Computed values

Crystal; Symmetry; Functional; Remark; ΔE_mix vs. I4̄2m CuCd₂GaTe₄ and I4̄2m CuCd₂GaS₄ [meV atom⁻¹]
CuCd₂GaTeS₃; Cm; HSE12s; doubtful: it includes the strain energy of another functional's geometry; 30.03